DFT results

We ran Boltzmann equation in PET-MAD, on a structure that the potential relaxed and DFT didn't on AgCu$_{3}$O$_{2}$ in I4$_{1}$32, cubic (temperature: 300) and found that its mean lattice thermal conductivity at 300 K by the Boltzmann equation in a learned potential is 1.59 W/(m K), its lattice thermal conductivity in its best direction at 300 K by the Boltzmann equation in a learned potential is 1.59 W/(m K), its lattice thermal conductivity in its worst direction at 300 K by the Boltzmann equation in a learned potential is 1.59 W/(m K), its ratio of the best direction's lattice thermal conductivity to the worst's at 300 K by the Boltzmann equation in a learned potential is 1.00, its mean lattice thermal conductivity with one isotope of each element at 300 K by the Boltzmann equation in a learned potential is 1.60 W/(m K) and its mean width of the phonons, as a share of their frequency, at 300 K by the Boltzmann equation in a learned potential is 6.11 %.
We ran Boltzmann equation in PET-OMat, on a structure that the potential relaxed and DFT didn't on NiAu2O4 in R-3m (temperature: 300, grain: 50) and found that its mean lattice thermal conductivity at 300 K by the Boltzmann equation in a learned potential is 3.53 W/(m K), its lattice thermal conductivity in its best direction at 300 K by the Boltzmann equation in a learned potential is 4.36 W/(m K), its lattice thermal conductivity in its worst direction at 300 K by the Boltzmann equation in a learned potential is 1.89 W/(m K), its ratio of the best direction's lattice thermal conductivity to the worst's at 300 K by the Boltzmann equation in a learned potential is 2.31, its mean lattice thermal conductivity with one isotope of each element at 300 K by the Boltzmann equation in a learned potential is 3.55 W/(m K) and its mean width of the phonons, as a share of their frequency, at 300 K by the Boltzmann equation in a learned potential is 2.46 %.